First-principles data

Calculations on monoclinic ordered Cd0.5Zn0.5WO4 [P2, No. 3] (biaxially strained by -3% in the (010) plane) with DFT-PBEsol yield a harmonic mean of the directional hole effective masses of 0.954 m0, a strain energy of 15.70 meV per atom and a mean biaxial stress (tension positive) of -7.014 GPa.
With DFT (r2SCAN), we obtain for hexagonal tin monocarbide [P6_3mc, No. 186] (biaxially strained by +3% in the (0001) plane) a harmonic mean of the directional hole effective masses of 0.165 m0 and a mean biaxial stress (tension positive) of 8.944 GPa.
Calculations on Ca2H3PO6 [P-62m] (+3.6% uniaxial strain along [0001], other dimensions held) with DFT-PBEsol (remark: doubtful) yield a harmonic mean of the directional hole effective masses of 1.503 m0.
Calculations on monoclinic ZnAl2GeN4 [Pm, No. 6] with DFT-PBEsol yield a harmonic mean of the directional hole effective masses of 0.696 m0.